Computed values

| Crystal | Space group | Method | Mixing energy relative to In2PAs and Al2PAs in the P-4m2 structure [meV/atom] |
|---|---|---|---|
| Al3InP2As2 | #42 | GFN1-xTB (tight binding) | -173.3 |